At the GGA-PBE level, Ca2VTaO6 (P4/mmm, tetragonal) shows a heat of formation of -2.81 eV per atom.